Calculated properties

gas-phase protolysis MnCp2 + CH3SH → Mn(CH3S)Cp + CpH by transition-state theory with Eckart tunneling on r2SCAN-D4//ωB97X-D3(BJ) (remark: the same calculation in ωB97M-V missed its lab check on rates; a ground state's spin is unsure) => base-10 logarithm of the limiting high-pressure rate constant k∞ in cm³ molecule⁻¹ s⁻¹ at 100 °C -13.8, base-10 logarithm of the limiting high-pressure rate constant k∞ in cm³ molecule⁻¹ s⁻¹ at 200 °C -13.9, base-10 logarithm of the limiting high-pressure rate constant k∞ in cm³ molecule⁻¹ s⁻¹ at 300 °C -13.9, base-10 logarithm of the limiting high-pressure rate constant k∞ in cm³ molecule⁻¹ s⁻¹ at 400 °C -13.9
oxygen-vacancy–hydrogen complex near the interface of an amorphous La2O3 film on amorphous HfO2, distance from interface 1 into the amorphous HfO2: 0.5 Å by DFT-r2SCAN (remark: one site in one model; not checked against measurements) => Eb (positive if bound) vs. interstitial H 3.5 Å into amorphous HfO2, EF at the conduction band minimum of amorphous La2O3 -0.06 eV
product complex (PC) for the ligand exchange WBr5(g) + SiH(CH3)3(g) → WHBr4(g) + SiBr(CH3)3(g), multiplicity = 2 by PBE0-D3(BJ)//ωB97X-D3(BJ) (remark: not checked against measurements; strong spin-orbit coupling is left out) => enthalpy relative to the separated reactants at 298 K -68.1 kJ mol⁻¹
gaseous TiEt4, name: tetraethyltitanium by binary-encounter-Bethe (BEB) theory on G0W0 levels//ωB97X-D3(BJ) (remark: not checked against measurements) => total electron-impact ionization cross section at the peak 30.1 Å², electron energy E_max at peak ionization cross section 70 eV